Calculated properties

We ran DFT (r2SCAN) on WMoO6 (P21) (remark: doubtful: it includes the strain energy of another functional's geometry) and found that its formation energy is -2.19 eV per atom.